Formula; Symmetry; System; Method; Remark; Result
NiGaSi2O6; R3; R3 order with 46% unlike pairs; MACE-MPA-0 (machine-learned potential); doubtful: a label or description may not fit the structure that was computed; energy relative to the R3 ordering with 100% unlike pairs -153.5 meV atom⁻¹
AgCa₂ScTe₄; P2/m, #10; -; PET-MAD-S 1.6 (machine-learned potential); -; bulk elastic modulus 48 GPa
IrMoNi₃Ru₃; P4̄m2, #115; -; hybrid DFT (HSE06); -; DOS near EF (about ±0.2 eV) 0.689 states/eV per atom
IrNi₅; P6̄2m, #189; +0.75% biaxial strain in the (0001) plane; DFT (r2SCAN); -; net magnetization 0.8 μB per atom
Fr₂H₄Ni; I4/mmm, #139; -; DFT (PBEsol); -; lowest zone-centre optic mode frequency (negative when imaginary) 25.44 cm-1
Sn7S2Se2Te3; C2/m; on the lattice of Pb7S2Se2Te3; DFT (r2SCAN); -; "average nearest-neighbor distance 2.975 Å; ⟨d⟩ from the Sn site to its 6 NNs 3.145 Å"
NbW6Al; P4/mmm; +2.4% biaxial strain in the (001) plane; DFT (r2SCAN); -; "DOS near EF (about ±0.2 eV) 0.761 states/eV per atom; strain-induced change in total energy 20.58 meV atom⁻¹; mean in-plane stress σ∥ (positive = tensile) 8.279 GPa"
C₂₀H₈S₂; P2₁/c, #14; at 1.5 GPa; r²SCAN+D3(BJ)-ATM; doubtful; directionally averaged hole effective mass (harmonic mean) 3.228 m_e